Computed values

Crystal  Space group  System  Functional  Remark  Result
cubic Cu₂O  Pn3̄m  H interstitial defect, in its lowest form at each charge  HSE06  not checked against measurements  relaxation volume in charge state 0 2.6 Å^3
the asymmetric 54.0° grain boundary (-2 -11 8)/(-4 -1 2) (Σ63) in fcc Rh  -  -  r2SCAN  not checked against measurements  grain boundary energy 1.62 J/m^2
gaseous InFBr2  -  name: dibromofluoroindium  ωB97M-V//ωB97X-D3(BJ)  -  energy of the optimised cation relative to the vertically ionised molecule -0.67 eV; ΔE_relax (anion, neutral geometry → anion geometry) -1.19 eV
clean Si(001)-2×1  -  band of the bend of SiH bonded to two Si and Sn (the higher in wavenumber of 2 such; one mode per cell) at the reacting site after the step SiH4(g) → SiH3* + H* (at the two atoms of one dimer (bare Si and bare Sn)), 2.4 nm² cell  r2SCAN+rVV10  not checked against measurements; this method's intensities are noisy on Si and Ge, and weak ones by twofold or more; the product may have lower forms  infrared intensity I⊥ (per cell, field perpendicular to the surface plane) 0.2 km/mol
neutral Rb atom interacting with a neutral La atom in vacuum  -  lowest electronic state found, relative to the separate atoms  scalar-relativistic r2SCAN  not checked against measurements; r2SCAN's free La atom has a configuration that isn't the lowest in CCSD(T)  interaction potential at an internuclear distance of 1.8 Å 16.46 eV; interaction potential at an internuclear distance of 2 Å 8.498 eV; interaction potential at an internuclear distance of 2.2 Å 4.197 eV; interaction potential at an internuclear distance of 2.4 Å 1.954 eV; interaction potential at an internuclear distance of 2.6 Å 0.810 eV; interaction potential at an internuclear distance of 2.8 Å 0.208 eV
wurtzite AlN with Mg on 4.17% of the cation sites and Ge on 4.17% of the cation sites  -  stress-free, one quasi-random Al44Mg2Ge2N48 cell, single domain  LDA  not checked against measurements  piezoelectric stress constant e33 1.61 C/m²; piezoelectric stress constant e31 -0.65 C/m²; piezoelectric stress constant e15 -0.37 C/m²; substrate-clamped piezoelectric coefficient (e31,f) -1.14 C/m²
OH-terminated m-HfO₂(1̄11) (terminal OH: 2.3 nm⁻², bridging OH: 2.3 nm⁻²)  -  surface O atom (bonded to 3 Hf, and to Hf of the adsorbate; 1.4 Å below the adsorbate-free surface's top heavy atom) beside the adsorbed product of the step O-H* + HfBr4 → O-HfBr3* + HBr, coverage 0.76 per nm²  r2SCAN on r2SCAN+rVV10 geometries  the product may have lower forms  Bader effective charge of oxygen in the ground state -1.33 e; QTAIM charge of O in the presence of the core hole, including the hole's charge -0.82 e
β-Si₃N₄  -  H interstitial defect, charge 0, spin 1/2, about C3h symmetry, nucleus: N with 3 Si at 1.74 Å, 2.44 Å from the atom with the most spin, mean of 3 alike  r2SCAN on HSE06 geometries  this charge is never the stable one  CQ(¹⁴N) -2.25 MHz; atomic spin population (Voronoi partitioning) 0.047 electrons
tetragonal HfO₂ (P42/nmc) whose O sites are 3.12% vacant, uncompensated  -  clamped to the polar phase's (111) plane at -2% biaxial strain, in its own lowest orientation, Hf32O62 cell  HSE06 on r2SCAN+rVV10 geometries  not checked against measurements; the tetragonal cell is distorted, and is tetragonal only on average  calculated band gap (counting any defect levels) 2.1 eV
isolated slab with 5 metal-atom layers built from bulk P21/c ZrO₂ in the (1̄11) orientation  -  with 4 × (O replaced by NH) on each face per 44 Å² cell  r2SCAN+rVV10  not checked against measurements  avg. bond length of surface N (CN = 4) 2.14 Å; mean Bader charge of 4-coordinate nitrogen at the surface -1.69 e; average bond length of surface NH bridging 3 metal atoms 2.27 Å; average Bader charge per surface NH group with 3 cation neighbors -1.25 e; average bond length of surface NH₂ bridging 2 metal atoms 2.33 Å; average Bader charge per surface NH₂ group with 2 cation neighbors -0.65 e
solid Ti2(C6H15NSi)2(NMe2)4 (C6H15NSi has SMILES CC(C)(C)[Si](C)(C)[N-2])  -  molecular crystal, space group P21/c, 2 formula units per primitive cell  rev-vdW-DF2  this method missed its lab check on differences between like compounds; melting and decomposition are ignored; this method overstates metal-organics' vapor pressures, on average over tenfold; this functional's sublimation energies depend on the pseudopotentials  log10(p_vap/Pa) at 25 °C -6.5; log10(p_vap/Pa) at 125 °C -0.1; log10(p_vap/Pa) at 175 °C 2.1; log10(p_vap/Pa) at 225 °C 3.7; temperature for a sublimation pressure of 1 Torr 450 K
bare Cu(111)  -  ordered monolayer of the phosphonic acid C6H2F5O3P (R-PO(OH)2 → RPO3H* + ½ H2, R = pentafluorophenyl), 2.6 molecules per nm², 1 per cell  rev-vdW-DF2  -  average number of bonds formed with the substrate 2 per molecule; average length of the bonds between the molecule's oxygen and surface copper 2.01 Å
gas-phase oxidative addition Ru(C2H5)Cp(CO) + Si2H6 → Ru(C2H5)(SiH3)2Cp(CO)  -  -  transition-state theory with Eckart tunneling on PBE0-D3(BJ)//ωB97X-D3(BJ)  the same calculation in ωB97M-V missed its lab check on rates; may be far slower at low pressure  log10 k at 100 °C (high-pressure limit, k in cm³ molecule⁻¹ s⁻¹) -20.6; log10 k at 200 °C (high-pressure limit, k in cm³ molecule⁻¹ s⁻¹) -19.3; log10 k at 300 °C (high-pressure limit, k in cm³ molecule⁻¹ s⁻¹) -18.5; log10 k at 400 °C (high-pressure limit, k in cm³ molecule⁻¹ s⁻¹) -17.9
rearranged fluorinated β-Ga₂O₃(010) (terminal F and μ-F) + 1.5 adsorbed HF/nm²  -  1.37 nm² cell  RPBE//r2SCAN+rVV10  a rebuilt layer, which a real surface needn't reach  change in the vacuum level from the unmodified surface, with potentials aligned deep in the slab -0.23 eV
polar orthorhombic (Pca21) ZrO2 with Y on 6.25% of the cation sites and compensating vacancies on 1.56% of the O sites, with the dopants filling adjacent cation planes in turn, normal to the polar phase's b axis  -  stress-free, Zr30Y2O63 cell  PBEsol  -  unit-cell dimension a 5.267 Å; unit-cell edge b 5.066 Å; unit-cell dimension along the c axis 5.096 Å
InGaZnO₄ (amorphous, low density, 5.53 g/cm³)  -  O atom (bonded to 1 In and 2 Ga; to 2 In and 2 Ga without the defect; 3.68 Å from the defect) at an O vacancy (charge 0; the missing O was bonded to 2 In and 1 Zn; nearest metals In at 1.6 Å, In at 1.9 Å, Zn at 3.4 Å, Zn at 3.4 Å and Zn at 3.5 Å)  LAK on r2SCAN geometries  such values missed their lab check; a learned potential made the glass  ¹⁷O C_Q 2.69 MHz
amorphous Al2O3 with 7.2 OH per nm²  -  surface O atom (bonded to 2 Al; 4.9 Å below the adsorbate-free surface's top heavy atom) beside reacted CF2 (turned into CH2F2O (with H2O from the slab, with no bond to the surface)), coverage 0.90 per nm²  HSE06 ΔSCF on r2SCAN+rVV10 geometries  its lab check passed, but had no case like this; one small patch, and a learned potential made the glass; the surface is metastable, as it has a lower form; other products may be lower  BE(O 1s) relative to E_vac of the surface prior to adsorption (single-line experimental calibration) 534.52 eV; ΔEB(O 1s) relative to the substrate line -1.47 eV
MoO2Cl2 adsorbed on fluorinated wurtzite ZnO(10-10), with 11.9 F per nm²  -  coverage 0.75 per nm², intact  rev-vdW-DF2//r2SCAN+rVV10  not checked against measurements; partly dissociated, with a bond stretched by over 18%; the surface is metastable, as it has a lower form; at best metastable, as a reacted form is lower in r2SCAN+rVV10; a bond of the surface opens  Ead (negative values indicate attraction to the surface) -0.70 eV
hexagonal Pt₃La₇  P6₃mc  r2SCAN structure  r2SCAN + spin-orbit coupling + Boltzmann transport with a constant mean free path  the same calculation in r2SCAN missed its lab check; the mean Hall coefficient's sign depends on the scattering that is assumed  apparent carrier concentration from the magnitude of the mean Hall coefficient at 295 K 1.27 ×10²² cm⁻³; Hall mobility per nm of mean free path at 295 K 1.28 cm²/Vs
elementary step CH₃CH(CH₃)CH₃* → CH₃CH(CH₂)CH₃* + H* on the Al-terminated (110) surface of γ-TiAl  -  -  harmonic transition-state theory on RPBE//rev-vdW-DF2  the reactant is unbound in this method, so this means little  base-10 logarithm of the forward reaction rate constant in s⁻¹ at 200 °C -5.7; base-10 logarithm of the forward reaction rate constant in s⁻¹ at 300 °C -2.6; base-10 logarithm of the forward reaction rate constant in s⁻¹ at 400 °C -0.5
an antiparallel bilayer of PtSe2 in AbC AcB stacking  -  sites lettered from the bottom, anions in capitals, in an applied vertical field D/ε0, positive upward, atoms held fixed  LDA  not checked against measurements  calculated energy gap in an applied field of 2 V/nm 0.395 eV
hcp Ru asymmetric 70° GB (10 6̄ 4̄ 1)/(8 6̄ 2̄ 9̄) with interstitial H  -  site ranked 3 of 112 from the most stable by a learned potential, 0.99 solute atoms per nm²  r2SCAN  not checked against measurements  segregation energy vs. lowest-energy bulk site in Ru (E_seg < 0: bound) -0.36 eV
the reaction H2* → 2 H* on Mo(110) precovered with 10.7 H per nm²  -  1.12 nm² cell  harmonic transition-state theory on r2SCAN+rVV10//rev-vdW-DF2  the same calculation in rev-vdW-DF2 missed its lab check on clean surfaces' barriers; it may split as it lands  base-10 logarithm of the forward reaction rate constant in s⁻¹ at 200 °C 13.0; base-10 logarithm of the forward reaction rate constant in s⁻¹ at 300 °C 13.1; base-10 logarithm of the forward reaction rate constant in s⁻¹ at 400 °C 13.1
α-cristobalite SiO2(101) with 4.9 single silanols per nm²  -  band of the O-H stretch of OH bonded to Si (the higher in wavenumber of 2 such; one mode per cell) at the reacting site after the step O-Hf(C5H5)(NMe2)2* → O-HfH(C5H5)(NMe2)* + MeN=CH2 (earlier: HfCp(NMe2)3 binds at O-H and loses NMe2 as HNMe2), 1.6 nm² cell  PBEsol  not checked against measurements; the product may have lower forms  infrared intensity I⊥ (per cell, field perpendicular to the surface plane) 330 km/mol